atomic Cl adsorbed on amorphous SiO2 with 4.1 Si-CH3 per nm², coverage 0.69 per nm²
functional: r²SCAN+rVV10
remark: one small patch, and a learned potential made the glass; at best metastable, as a reacted form is lower in r2SCAN+rVV10
closest nonbonded contact between adsorbate Cl and surface O: 2.62 Å

gaseous TeO2Cl2, name: dichlorodioxotellurium
functional: B2GP-PLYP-D3(BJ)//ωB97X-D3(BJ)
EA_ad: 3.35 eV

the reaction Mo(N(CH3)2)2(NH2)* → Mo(N(CH3)2)(NH2)* + N(CH3)2* on Mo/N-terminated β-Mo2N(001)
functional: rev-vdW-DF2
remark: this method puts whole depositions too far uphill
ΔE of reaction with adsorbates at infinite separation: -0.11 eV

amorphous In-Ga-Zn-O (In:Ga:Zn = 2:1:2), In atom (bonded to 5 O; 3.26 Å from the defect) at interstitial H (charge +1; as a hydroxyl; nearest metals Zn at 2.5 Å, Zn at 2.6 Å, In at 2.8 Å, Zn at 2.9 Å and Zn at 3.0 Å)
functional: HSE06 on r²SCAN geometries
remark: such values missed their lab check, which had only other elements; a learned potential made the glass
¹¹⁵In NMR quadrupolar coupling parameter C_Q: -103 MHz

amorphous Ga-Zn oxide (Ga:Zn = 1:5), O vacancy holding two H (charge +1; as two H on metals; the missing O was bonded to 2 Ga and 1 Zn; nearest metals Ga at 1.7 Å, Zn at 1.8 Å, Ga at 2.9 Å, Zn at 3.5 Å and Zn at 3.5 Å)
functional: r²SCAN
remark: not checked against measurements; a learned potential made the glass; this form is never the stable one in HSE06
rms width of the whole ESR spectrum from In, Ga and H hyperfine coupling: 14.9 mT
rms width of the whole ESR spectrum from In, Ga and H hyperfine coupling with the dominant nucleus omitted: 1.6 mT
spin participation ratio (as a fraction of a cell of about 150 atoms): 0.046

Ir(111) surface with a 1/4 ML (2×2) oxygen overlayer in fcc hollow sites, C atom (bonded to 3 H and N; C-N 1.46 Å; one of 2 alike) of intact adsorbed SiMe2(NMe2)2, 0.98 nm⁻² coverage
functional: r²SCAN ΔSCF on r²SCAN+rVV10 geometries
remark: its lab check passed, but had no case like this
E_B(C 1s) (E_F = 0, calibrated to one experimental line): 285.43 eV

SiH2I* → SiHI* + H* on the Si-terminated Mo5Si3(110) surface
functional: harmonic transition-state theory on r²SCAN+rVV10//rev-vdW-DF2
remark: the same calculation in rev-vdW-DF2 missed its lab check on barriers
log10 k_f(200 °C) in s⁻¹: 5.6
log10 k_f(300 °C) in s⁻¹: 7.0
log10 k_f(400 °C) in s⁻¹: 8.0
300 °C reverse rate constant per site at unit coverages, log10(k/s⁻¹): 5.7

m-HfO2(010) with TiN(001) top and bottom electrodes and 3.7 additional O atoms per nm², O atom (bonded to 1 Ti at 1.94 Å and 2 Hf at 2.02 to 2.29 Å; 5.2 Å from the defect's centre; 2.0 Å into the monoclinic HfO2(010) from the electrode's outer plane) at an O vacancy (4.3 Å into the monoclinic HfO2(010) from the electrode's outer plane) in a stack
functional: LAK ΔSCF on r²SCAN geometries
remark: atoms' shifts narrowly missed their lab check; one small model of the interface; includes a wider rearrangement of the stack; the shift's zero is unsure by a few tenths of an eV
O 1s core-level binding-energy shift ΔE_B from the mean peak position 3 to 5.5 Å from the metal in monoclinic HfO2(010) with the defect absent: -0.56 eV

near-interfacial V_O defect with one F atom added, a-HfO2 on a-In3GaZn2O8, 0.5 Å from interface 1 on the amorphous In3GaZn2O8 side
functional: HISS
remark: one site in one model; a lower structure may be missing; not checked against measurements
binding energy of F relative to a free F atom (positive if bound), Fermi level at the VBM of amorphous In3GaZn2O8: 3.47 eV
energy released on binding a free F atom, with the Fermi level at mid-gap of amorphous In3GaZn2O8: 5.07 eV

Zn-doped wurtzite BeO with Zn on 8.33% of cation sites, stress-free, Be44Zn4O48 SQS supercell, one configuration
functional: LDA
remark: the same calculation in HSE06 missed its lab check
calculated band-gap energy (counting any defect levels): 5.95 eV

amorphous In-Ga-Zn-O (In:Ga:Zn = 2:1:3), O atom (bonded to 1 In, 1 Ga and 1 Zn; 3.79 Å from the defect) at interstitial H (charge +1; as a hydroxyl; nearest metals Zn at 2.4 Å, Zn at 2.4 Å, In at 2.7 Å, In at 2.8 Å and In at 2.8 Å)
functional: HSE06 on r²SCAN geometries
remark: such values missed their lab check; a learned potential made the glass
¹⁷O quadrupolar coupling constant C_Q: 5.19 MHz

dissociation of gaseous MnH into Mn and H atoms
functional: B2GP-PLYP-D3(BJ)//ωB97X-D3(BJ)
remark: not checked against measurements; a ground state's spin is unsure
D_0: 1.44 eV